Calculated properties

When Ba₂SrTi₃O₉ [Cmmm, No. 65] (at p = 10 GPa) is calculated with DFT (PBEsol), the atomic volume is 11.7 Å³/atom.
We ran PET-OMAD-S+D3(BJ) (machine-learned potential) on CdCl₂ [P-4m2, No. 115] and found that its total-energy difference E − E_R-3m is 104.7 meV atom⁻¹.